Calculated properties

(2×1)-reconstructed Si0.5Ge0.5(100) surface with each dimer atom capped by a single hydrogen atom, reaction Si-H* + HfCl4 → Si-HfCl3* + HCl (ligand exchange on a hydrogen-ended surface), A = 1.22 nm² per surface cell by transition-state theory on r2SCAN+rVV10 (remark: not checked against measurements; one random arrangement of the alloy; the products lie above the transition state) => log10 of the rate constant of crossing the barrier in s⁻¹ (from the adsorbed state, 300 °C) -1.0, log10 of the rate constant of crossing the barrier in s⁻¹ (from the adsorbed state, 400 °C) 1.1
OH-terminated α-cristobalite SiO2(101), 4.9 single SiOH/nm², reaction O-Hf(NEtMe)3* + MeNH2 → O-Hf(NHMe)(NEtMe)2* + HNEtMe (co-reactant's ligand exchange; following O-H* + Hf(NEtMe)4 → O-Hf(NEtMe)3* + HNEtMe; the grafted Hf is bonded to one O and one OH of the surface), A = 1.63 nm² per surface cell by transition-state theory on r2SCAN+rVV10 (remark: this method missed its lab check on barriers; a barrierless path may exist; a lower path may exist) => log10 of the rate constant of crossing the barrier in s⁻¹ (from the adsorbed state, 100 °C) 0.1, log10 of the rate constant of crossing the barrier in s⁻¹ (from the adsorbed state, 200 °C) 2.9, log10 of the rate constant of crossing the barrier in s⁻¹ (from the adsorbed state, 300 °C) 4.7, log10 of the rate constant of crossing the barrier in s⁻¹ (from the adsorbed state, 400 °C) 5.9